First-principles data

PBE+D3(BJ) predicts that a neutral As vacancy (site 2 of 2) in Al4PAs3 (Amm2) (32-atom cell) (remark: doubtful: the moment doesn't fit the electron count, so bands are partly filled on this k-mesh) has a net spin moment of the cell of 0.791 μB and a largest spin moment on one atom of 0.046 μB. DFT (r2SCAN) gives the neutral point defect Cd_Sn in MgCdSnSiO6 (R3) (supercell size: 70 atoms) a net spin moment of the cell of 2 μB and a largest spin moment on one atom of 0.246 μB. DFT (LDA) gives Co substituting for In (next to 1 Al and 3 Te) in InAlSeTe (P3m1) (1 in 8) (remark: doubtful) a net spin moment of the cell of 0.219 μB and a largest spin moment on one atom of 0.275 μB. vdW-DF-cx predicts that the point defect Pd_Cr in MnCr2O4 (I41md) (1 in every 8 substituted) has a net spin moment of the cell of 2 μB and a largest spin moment on one atom of 4.092 μB. DFT (PBE) gives Fe substituting for Ga (site 1 of 2) in GaAlN2 (P3m1) (1 in 8) a net spin moment of the cell of 5 μB and a largest spin moment on one atom of 3.443 μB. DFT (PBE) predicts that Bi substituting for Se (site 4 of 4) in CdMn3Se4 (P3m1) (under +2.4% of biaxial strain in the (0001) plane, 6.25% Bi) has a net spin moment of the cell of 59 μB and a largest spin moment on one atom of 4.389 μB. PBEsol+D3 gives Si substituting for Sb (3-fold site) in a sheet of Bi2Sb2SeTe2S3 (25% Si) a net spin moment of the cell of 1 μB and a largest spin moment on one atom of 0.246 μB. TPSS predicts that the point defect S_Cl (site 4 of 4) in Ba2Zr6BCl17 (I4/m) (1 in every 17 substituted) (remark: doubtful) has a net spin moment of the cell of 1 μB and a largest spin moment on one atom of 0.156 μB. DFT (PBE) predicts that the point defect Te_As in a sheet of As (1 in every 32 substituted) (remark: doubtful) has a net spin moment of the cell of 0.500 μB and a largest spin moment on one atom of 0.083 μB. PBE+D3(BJ) predicts that In substituting for Sn in ZrSnS3Se (P3m1) (1 in 4) (remark: doubtful) has a net spin moment of the cell of 0.308 μB and a largest spin moment on one atom of 0.031 μB. HSEsol predicts that the neutral point defect V_Al in WZ AlAs (supercell size: 72 atoms) (remark: doubtful) has a net spin moment of the cell of 3 μB. optB88-vdW gives a neutral W vacancy (next to 3 S and 3 Se) in W2S3Se (R3m) (24-atom cell) (remark: doubtful: the moment doesn't fit the electron count, so bands are partly filled on this k-mesh) a net spin moment of the cell of 1.243 μB and a largest spin moment on one atom of 0.202 μB. BLYP gives the neutral point defect V_K in K2PtCl4 (P4/mmm) (supercell size: 28 atoms) a net spin moment of the cell of 1 μB and a largest spin moment on one atom of 0.151 μB. DFT (PBE) predicts that the neutral point defect H_i in AlN (supercell size: 36 atoms) has a net spin moment of the cell of 1 μB and a largest spin moment on one atom of 0.431 μB. DFT (r2SCAN) gives the neutral point defect V_As (site 4 of 4) in ordered Al0.5Ga0.5As (Cm) (supercell size: 36 atoms) (remark: doubtful) a net spin moment of the cell of 0.988 μB. DFT (PBEsol) gives the neutral point defect V_O (site 3 of 3) in KLaTi2O6 (P4/mmm) (supercell size: 40 atoms) (remark: doubtful: the moment doesn't fit the electron count, so bands are partly filled on this k-mesh) a net spin moment of the cell of 0.516 μB and a largest spin moment on one atom of 0.068 μB. optB88-vdW predicts that the point defect Bi_Mo (next to 6 Te) in ordered MoSe0.5Te1.5 (P3m1) (-2.25% biaxial strain in the (0001) plane, 1/8 doping) (remark: doubtful) has a net spin moment of the cell of 0.248 μB and a largest spin moment on one atom of 0.060 μB. DFT (PBEsol) gives the point defect Ag_Zn (site 2 of 3) in 6H-ZnS (1 in every 18 substituted) (remark: doubtful) a net spin moment of the cell of 0.084 μB and a largest spin moment on one atom of 0.014 μB. SCAN gives the point defect Fe_Al (next to 3 As and 1 P) in Al3As2P (P3m1) (1 in every 12 substituted) a net spin moment of the cell of 5 μB and a largest spin moment on one atom of 3.519 μB. PBEsol+D3 predicts that the neutral point defect V_Br (site 1 of 3) in Na2ZnBr4 (Pnma) (supercell size: 28 atoms) has a net spin moment of the cell of 1 μB and a largest spin moment on one atom of 0.566 μB. r2SCAN+D3(BJ) gives the point defect Si_Ga (next to 3 As and 1 P) in GaAlPAs (P3m1) (1 in every 8 substituted) (remark: doubtful) a net spin moment of the cell of 0.001 μB and a largest spin moment on one atom of 0.000 μB. HSE06@PBE gives the point defect As_Se in a sheet of GaSe (1 in every 18 substituted) a net spin moment of the cell of 1 μB and a largest spin moment on one atom of 0.150 μB. DFT (LDA) gives the neutral point defect V_C (site 1 of 2) in hexagonal graphite (C) (supercell size: 36 atoms) (remark: doubtful: the moment doesn't fit the electron count, so bands are partly filled on this k-mesh) a net spin moment of the cell of 0.755 μB and a largest spin moment on one atom of 0.174 μB. DFT (PBE) gives the neutral point defect V_Zn in Zn2SiO4-II (supercell size: 28 atoms) a net spin moment of the cell of 2 μB and a largest spin moment on one atom of 0.193 μB. DFT (LDA) predicts that the point defect Zn_Ga in ScGaAl2N4 (Pm) (1 in every 4 substituted) has a net spin moment of the cell of 1 μB and a largest spin moment on one atom of 0.220 μB. DFT (LDA) predicts that the point defect Mg_Ga in ordered In1.5Ga0.5O3 (R3) (1 in every 4 substituted) (remark: doubtful) has a net spin moment of the cell of 0.285 μB and a largest spin moment on one atom of 0.021 μB. DFT (LDA) gives a neutral Al-on-As antisite in GaAlAsSb (R3m) (28-atom cell) (remark: doubtful) a net spin moment of the cell of 0.193 μB and a largest spin moment on one atom of 0.035 μB. HSE03 predicts that Cl substituting for O (next to 1 Hf and 1 Zr) in Ba2ZrHfO6 (P4/mmm) (16.7% Cl) (remark: doubtful) has a net spin moment of the cell of 0.111 μB and a largest spin moment on one atom of 0.019 μB. SCAN gives the neutral point defect V_Na (next to 3 Cl and 1 P) in K4Na4AsPCl2 (Pm) (supercell size: 24 atoms) a net spin moment of the cell of 0.998 μB and a largest spin moment on one atom of 0.113 μB. PBE+D3(BJ) gives the neutral point defect V_Ga in GaN (supercell size: 36 atoms) a net spin moment of the cell of 2.998 μB and a largest spin moment on one atom of 0.582 μB. DFT (r2SCAN) predicts that Sn substituting for Fe in FeNbO4 (F222) (1 in 8) (remark: doubtful: the moment doesn't fit the electron count, so bands are partly filled on this k-mesh) has a net spin moment of the cell of 4.444 μB and a largest spin moment on one atom of 3.839 μB. DFT (PBE) gives a neutral Ge vacancy (site 4 of 4) in SnGe2N4 (Pm) (28-atom cell) a net spin moment of the cell of 4.001 μB and a largest spin moment on one atom of 0.580 μB.